Computed values

formula	space group	system	theory	remark	result
CaZnGe2N4	I-4	-	HSE06 hybrid DFT	-	CBM effective mass 0.22 m_e
SrRuSi3	I4mm	neutral Ru vacancy, 25-atom cell, from the pure elements	PET-OMat-S (machine-learned potential)	-	formation enthalpy 2.4 eV
YSeO3F	P21/c	(001) surface, 10.6 Å film	rSCAN	-	IP 7.7 eV
tetragonal BLaNNi(100)	P4/nmm	thickness t = 7.4 Å	MACE-MPA-0 (machine-learned potential)	-	surface energy 1.4 J m-2
orthorhombic GeNb2Ni2Si	Pmc21	-	DFT (PBEsol)	-	electronic DOS in a window of about ±0.4 eV centered on the Fermi energy 0.619 states/eV per atom; isotropic shear modulus μ (Hill approximation) 92.27 GPa; isotropic Young's modulus in the Voigt–Reuss–Hill (VRH) scheme 242.3 GPa; ν_VRH 0.313; polycrystalline P-wave velocity 6.415 km/s; shear sound speed (polycrystalline) 3.348 km/s
hexagonal ordered GaTe0.5S0.5	P63mc	freestanding sheet, 4 layers thick	HISS+SOC	-	calculated band gap 0.2 eV
tetragonal MnPt9Zr2	P4/mmm	neutral point defect C_{i}, 24-atom supercell	DFT (PBEsol)	-	electronic DOS in a window of about ±0.4 eV centered on the Fermi energy 0.368 states/eV per atom; spin polarisation near the Fermi level 10.70 %; total spin magnetic moment of the cell 8.419 μB; largest local spin magnetic moment μ_spin 4.079 μB
orthorhombic O6Sc2SrTi	Pmn21	-	HSE06 hybrid DFT	-	unit-cell edge length a 7.851 Å; lattice constant b 5.638 Å; lattice constant c 5.361 Å
rhombohedral FeHf2Mn3	R-3m	point defect Ni_{Mn}, 1-in-12 replacement	DFT (PBEsol)	-	electronic DOS in a window of about ±0.4 eV centered on the Fermi energy 1.155 states/eV per atom; spin polarisation near the Fermi level 7.63 %; total spin magnetic moment of the cell 12.21 μB; largest local spin magnetic moment μ_spin 1.457 μB
GaHgITe	-	point defect Ge_{Ga} in a sheet, 1-in-9 replacement	HISS	-	calculated maximum gap around the Fermi energy 1.236 eV; largest local spin magnetic moment μ_spin 0.138 μB
tetragonal As4La2MgPd3	P-4m2	point defect Li_{Mg}, 1-in-4 replacement	HSE12s	-	electronic DOS in a window of about ±0.4 eV centered on the Fermi energy 0.278 states/eV per atom
β-strontium cyanamide(10-10)	-	thickness t = 3.4 Å	DFT (PBEsol)	-	calculated band gap 1.5 eV
Ge7SiC4	P3m1	neutral Si-on-Ge antisite (site 3 of 7), 36-atom cell, from the pure elements	DFT (PBEsol)	-	formation enthalpy -0.7 eV
Hf2Pt2S3Se5	-	freestanding sheet	HSE06 hybrid DFT	doubtful	electron affinity χ 4.7 eV
orthorhombic Mg2O3Zn(100)	Cmc21	thickness t = 14.7 Å	HSE06 hybrid DFT	-	surface energy 1.4 J m-2
trigonal Ag2FeKO8V2	P-3	neutral point defect K_{Ag}, 42-atom supercell	r2SCAN+rVV10	not the ground state	total spin magnetic moment of the cell 15 μB; largest local spin magnetic moment μ_spin 4.028 μB
tetragonal Au2CuTa(110)	P4mm	thickness t = 10.1 Å	r2SCAN+SOC	-	electronic DOS in a window of about ±0.2 eV centered on the Fermi energy 0.622 states/eV per atom
trigonal AsIn4P2Sb	P3m1	-	HSE06 hybrid DFT	doubtful: the run may have ended in a false, metastable or unconverged electronic or spin state	calculated band gap 0.2 eV
monoclinic HgPb2Se8Sn4Zn	C2/m	-	DFT (PBEsol)	-	calculated band gap 0.0 eV
Hf3N	P6322	-	RPA@r2SCAN	-	E_form -1.0 eV per atom
monoclinic BrI5PbTh	Cc	point defect Ta_{Th}, 1-in-4 replacement	TASK	-	calculated E_gap (HOMO-LUMO) 0.781 eV
rhombohedral Co2Ni4Pd(11-20)	R-3m	thickness t = 3.8 Å	r2SCAN meta-GGA	-	mean NN distance 2.349 Å; slab thickness between the outermost nuclei 2.899 Å; shortest nearest-neighbor distance 2.242 Å
orthorhombic ordered Mg0.5Zn0.5O(100)	Pmmn	thickness t = 4.5 Å	DFT (PBEsol)	-	workfunction 4.4 eV
Ba3Cu6Si2Ge	C2/m	-	DFT (PBEsol)	-	bulk elastic modulus 63 GPa